Calculated properties

crystal  space group  system  functional  Seebeck coefficient at 600 K and an electron concentration of 10²⁰ cm⁻³ with a scattering rate proportional to the density of states [uV/K]  thermopower at p = 10²⁰ cm⁻³ and T = 600 K with a scattering rate proportional to the density of states [uV/K]
CaNd3ON3  No. 123  temperature: 600, doping: 20  scattering in proportion to the density of states in PBE with spin-orbit coupling  -7  -75
UPtO$_{4}$  C2/m  temperature: 600, doping: 20  scattering in proportion to the density of states in r²SCAN with spin-orbit coupling  -392  282
Cu$_{3}$K$_{3}$As$_{2}$  R$\bar{3}$m  temperature: 600, doping: 20  scattering in proportion to the density of states in r²SCAN with spin-orbit coupling  -151  198
Li$_{3}$NaH$_{4}$  Cmmm  temperature: 600, bands: hse06, doping: 20  Boltzmann transport with scattering in proportion to the density of states (r²SCAN's bands fitted to HSE06's, with spin-orbit coupling)  -120  311
Hg$_{3}$O  C2/c  temperature: 600, doping: 20  scattering in proportion to the density of states in r²SCAN with spin-orbit coupling  -170  152
Y2SiCl2  R-3m  temperature: 600, doping: 20  scattering in proportion to the density of states in r²SCAN with spin-orbit coupling  -219  224